Computed values

When an O atom (of a hydroxyl; neighbours Ga at 1.95 Å (which has 4 O), Zn at 2.07 Å (5 O), Zn at 2.36 Å (5 O); H at 0.968 Å; 0.97 Å from the defect) at interstitial H (charge +1; as a hydroxyl; nearest metals Ga at 2.3 Å, Zn at 2.6 Å, Zn at 2.9 Å, Zn at 3.6 Å and Zn at 3.6 Å) in amorphous InGaZnO4 of low density (5.53 g/cm³) is calculated with HSE06 ΔSCF on r2SCAN geometries (remark: a learned potential made the glass; includes a lasting rearrangement of the glass; without the cell's charged background, about 0.2 eV higher per unit of positive charge), the core-level O 1s binding-energy shift (relative to its element's mean in the defect-free film) is 1.89 eV. When an O atom (bonded to 2 In and 1 Zn; to 3 In and 1 Zn without the defect; 2.84 Å from the defect) at an O vacancy holding one H (charge +1; as H on metal; the missing O was bonded to 1 In, 1 Ga and 1 Zn; nearest metals Zn at 1.8 Å, Ga at 2.0 Å, In at 2.7 Å, Zn at 3.3 Å and Zn at 3.4 Å) in amorphous phase of In-Ga-Zn-O with 5:1:6 cation stoichiometry is calculated with HSE06 on r2SCAN geometries (remark: such values missed their lab check; a learned potential made the glass), the quadrupole coupling C_Q of ¹⁷O is 3.38 MHz. When Ir(CH2CHCH2)(CH2CCH2) adsorbed on the Ir (211) facet is calculated with r2SCAN+rVV10//rev-vdW-DF2 (remark: the same calculation in rev-vdW-DF2 missed its lab check), the formation energy (against Ir(s), CH4(g) and H2(g)) is 3.61 eV. We ran r2SCAN meta-GGA on a Ga atom (bonded to 4 O; 3.69 Å from the defect) at interstitial H (charge +1; as a hydroxyl; nearest metals Ga at 2.4 Å, Zn at 2.4 Å, Ga at 2.6 Å, Ga at 3.1 Å and Ga at 3.2 Å) in amorphous oxide of Ga and Zn in the atomic ratio 5:1 (remark: such values missed their lab check; a learned potential made the glass) and found that its quadrupole coupling C_Q of ⁷¹Ga is 12.0 MHz and its field-gradient asymmetry η is 0.73.